Calculated properties

With r²SCAN, we obtain for ZnCdS₂ (010) (Pmc2₁) (13.8 Å slab) a calculated direct band gap of 2.195 eV.
Calculations on Fe₃MnY₂Ge₄ (C222) with r²SCAN (remark: doubtful: it includes the strain energy of another functional's geometry) yield an E_f of -0.4 eV atom⁻¹.
With r²SCAN, we obtain for a neutral Cu antisite on the Co site (Cu_Co) (next to 6 Co, 4 Cu and 2 Ni) in Cu₃NiCo₄ (R-3m) (32-atom supercell) a mean outward NN displacement Δr around the defect of 0.010 angstrom and a maximum host-atom displacement of 0.038 angstrom.
Calculations on In₃Al₂AgSe₈ (P-4) with r²SCAN yield a polycrystalline transverse sound velocity of 1.835 km s⁻¹ and an elastic-constant Debye temperature T_D of 202.3 K.
Calculations on Ni-site Co (Co_Ni) in NiZr₅Sb₃ (P6₃/mcm) (16.7% Co substitution) with MGGAC yield a DOS near E_F (about ±0.4 eV) of 0.640 states/eV per atom.
With GGA-PBEsol, we obtain for LaBaAs (Fmmm) (remark: doubtful: it relaxed to a cell whose proportions differ from the given one's by over 8%) an elastic-constant Debye temperature T_D of 175.8 K.
Calculations on a neutral Ag vacancy (V_Ag) in GaAg₂Mg₆ (P-3m1) (36-atom cell, μ_i = μ_i(pure element)) with GGA-PBEsol yield an energy of formation of 1.0 eV.
With optB88-vdW, we obtain for Pd₂B (Pnnm) a DOS near E_F (about ±0.4 eV) of 0.272 states/eV per atom.
Calculations on Sn₃GaCo₂ (Fmm2) with LDA (remark: doubtful: it includes the strain energy of another functional's geometry) yield a CoSn₂–CoGa₂ mixing energy (I4/mcm endmembers as reference) of 34.26 meV atom⁻¹.
Calculations on Si-site Ni (Ni_Si) in WHfSi (Pnma) (on 1 of 8 sublattice sites) with LDA (remark: doubtful: it includes the strain energy of another functional's geometry) yield an energy of substitution of 1.4 eV.
With PBEsol+DMFT, we obtain for MoTa₇ (Cmmm) a maximum PM-phase persistent d-shell moment of 0.082 μ_B and a largest instantaneous d-electron local moment of 1.724 μ_B.
Calculations on S-site P (P_S) (5-fold site) in V₂CrS₄ (P-1) (on 1 of 16 sublattice sites) with PBEsol+DMFT yield a maximum PM-phase persistent d-shell moment of 2.812 μ_B and a largest instantaneous d-electron local moment of 3.148 μ_B.
With EAM (force field), we obtain for FeCoPt (P-6m2) (remark: without LO-TO splitting) a highest phonon wavenumber at q = 0 (without LO–TO splitting) of 314 cm-1.
With r2SCAN+D3(BJ), we obtain for a freestanding sheet of SnCu₂Cl₆ (R3) (layer count 1) a calculated direct band gap of 1.135 eV.
Calculations on Bi-site Mg (Mg_Bi) in demicheleite-(Cl) (bismuth sulfochloride) (25% Mg substitution) with r2SCAN+rVV10 yield a net μ_spin per cell of 1 μ_B and a largest on-site spin moment of 0.399 μ_B.
With optB88-vdW, we obtain for a neutral Mg antisite on the Pt site (Mg_Pt) (next to 2 Mg and 10 Pt) in Pt₃Mg (Cmmm) (Pt-rich limit, 32-atom supercell) (remark: doubtful: it includes the strain energy of another functional's geometry) an energy of formation of 0.9 eV.
With GGA-PBEsol, we obtain for Nb₂ZrC₂ (100) (Immm) (8.1 Å slab) a DOS near E_F (about ±0.2 eV) of 0.605 states/eV per atom.
With r²SCAN, we obtain for a (001) slab of cadmium hexafluorozirconate (CdZrF₆) (Fm-3m) (16.9 Å slab) an ionization potential of 10.2 eV.
Calculations on ZrSn2S5Se (Cm) with r²SCAN yield a calculated E_gap of 0.8 eV.
With r²SCAN, we obtain for IrBaSbO₆ (P312) an a-axis length of 5.304 angstrom, a c of 5.760 angstrom, a mass density of 6.476 g/cc, a ⟨d_NN⟩ of 2.054 angstrom and a closest atom–atom distance of 1.969 angstrom.
Calculations on neutral interstitial O (Oᵢ) in Cr₄Nb₄CN₃ (Amm2) (24-atom supercell) with HSE06 yield a DOS near E_F (about ±0.4 eV) of 0.241 states/eV per atom.
With HSE06, we obtain for K4NaAt5 (R-3m) a calculated largest E_g near the Fermi energy of 3.694 eV and a calculated E_LUMO − E_HOMO of 3.694 eV.
Calculations on Pd-site Pt (Pt_Pd) in palladium diselenide (PdSe₂) (P2₁/c) (on 1 of 12 sublattice sites) with ωB97X (remark: doubtful) yield a calculated largest E_g near the Fermi energy of 5.113 eV and a calculated E_LUMO − E_HOMO of 5.113 eV. In experiments on PdSe2 (orthorhombic, Pbca), the band gap is 0.4 eV (polycrystal, thermal gap, p-type).
With GGA-PBEsol, we obtain for Cu-site Li (Li_Cu) in MnCu₆O₈ (I4/mmm) (on 1 of 12 sublattice sites) a DOS near E_F (about ±0.4 eV) of 0.395 states/eV per atom, a near-E_F spin polarization of 7.87 % and a net μ_spin per cell of 4.794 μ_B.
Calculations on a neutral Zr vacancy (V_Zr) (9-fold site) in RuZrSi (Cc) (36-atom cell, μ_i = μ_i(pure element)) with GGA-PBEsol yield an energy of formation of 4.1 eV.
With optB88-vdW, we obtain for a neutral N vacancy (V_N) (site 2 of 3) in Mo₄WN₅ (P-6m2) (40-atom cell, μ_i = μ_i(pure element)) (remark: doubtful: it includes the strain energy of another functional's geometry) an energy of formation of 0.7 eV.
With MACE-MPA-0+D3(BJ) (machine-learned potential), we obtain for Sc₂La₂N₂O₃ (Cm) an E_f of -2.6 eV atom⁻¹.
Calculations on Hf-site Zr (Zr_Hf) in HfV₂MgO₆ (R3) (on 1 of 4 sublattice sites) with GGA-PBEsol yield an energy of substitution of 0.1 eV.
Calculations on the (110) surface of MgCu2SiS2Se2 (Fmm2) (13.8 Å film) with PET-OMat-S (machine-learned potential) yield a surface formation energy of 0.6 J m-2.
Calculations on a neutral Ni-on-S antisite (site 2 of 4) in Zr2NiS4 (Cm) (35-atom cell) with HSE06 yield a calculated largest E_g near the Fermi energy of 0.911 eV and a calculated E_LUMO − E_HOMO of 0.911 eV.
With SCAN+rVV10, we obtain for Rb₆AsBi (P-6m2) a cell volume per atom of 46 Å³ per atom.
Calculations on Mg₃SSe₂ (Cc) with LDA (remark: doubtful) yield a hole conductivity effective mass (directional harmonic mean) of 0.524 m₀.